Simulation summary

With r2SCANh, we obtain for NaAg7Cd16Al8S32 (I-42m) a theoretical band gap of 2.48 eV. Calculations on Ho3CrO6 (R-3) with DFT-HSE06 (remark: 4f levels left out) yield a theoretical band gap of 4.87 eV. With DFT-HSE06, we obtain for Ge3TeSe2 (P3m1) a theoretical band gap of 0.70 eV. Calculations on ZrSeS (P3m1) with HSE06+D3 yield a theoretical band gap of 1.05 eV. When ZrSeS (P-3m1) is measured, the band gap is 1.46 eV (single crystal, n-type, approximate).